DFT results

[r2SCAN] CdZr4(PO4)6 (R-3), (10-11) surface, ending in O over O, P, O, O and Zr: surface formation energy = 1.33 J/m2
[r2SCAN] Ca2FeN2 (C2/m, monoclinic), (001)-oriented surface, terminated by Ca over N: surface formation energy = 1.35 J/m2
[r²SCAN+rVV10] BaLaO (P4/nmm, tetragonal), (100)-oriented surface, terminated by BaLaO over BaLaO: surface formation energy = 0.62 J/m2
[r2SCAN] Ba3Ta2O8 (R-3m), (01-12) surface, ending in O over Ba: surface formation energy = 0.65 J/m2
[r²SCAN+U] SrMnO(BO3) (Pnma, orthorhombic), (001)-oriented surface, terminated by B over 2 O: surface formation energy = 0.90 J/m2
[r2SCAN] Mg4Nb2O9 (P-3c1, trigonal), (10-11)-oriented surface, terminated by O (out of 3 O) over Mg (out of Mg2Nb), O (out of 3 O), 2 O (out of 3 O), MgNb (out of Mg2Nb), 2 O (out of 3 O) and Mg2Nb: surface formation energy = 1.36 J/m2
[r2SCAN] NaErSe2 (R-3m, rhombohedral), (0001)-oriented surface, terminated by half a plane of Na over Se: surface formation energy = 0.51 J/m2
[r2SCAN] Co7NiSi16 (Fm-3m, cubic), (100)-oriented surface, terminated by half a plane of Co over 8 Si: surface formation energy = 2.53 J/m2
[r2SCAN] phi-AgIn2 (I4/mcm), (100) surface, ending in In over Ag: surface formation energy = 0.65 J/m2
[r2SCAN] LaRu2Al2B (P4/mmm, tetragonal), (001)-oriented surface, terminated by half a plane of La over Al: surface formation energy = 1.54 J/m2
[r2SCAN] HoCu4Ag (F-43m, cubic), (100)-oriented surface, terminated by half a plane of Ag over 2 Cu: surface formation energy = 1.53 J/m2
[r²SCAN+rVV10] CH5B9Br5Cs (P4/nmm, tetragonal), (101)-oriented surface, terminated by H over H: surface formation energy = 0.12 J/m2